1. Ta(110) (clean surface), surface Ta atom (bonded to 10 Ta, and to O of the adsorbate; level with the adsorbate-free surface's top heavy atom; one of 4 alike) beside intact adsorbed Mo(CO)6, coverage 0.81 per nm²: r2SCAN+rVV10 Ta-Ta bond length (min) 2.79 Å, longest Ta–Ta bond 3.38 Å, Ta–O bond length to the adsorbate 2.23 Å